{"compound": "GaInO4Zn", "space_group": "R3m", "system": "Zn-site Ce, ordered model, charge +2", "method": "r²SCAN", "on-site force constant of Ce (softest direction) [eV/Å²]": 18.4, "on-site force constant of Ce (intermediate direction) [eV/Å²]": 18.4, "on-site force constant of Ce (stiffest direction) [eV/Å²]": 24.6}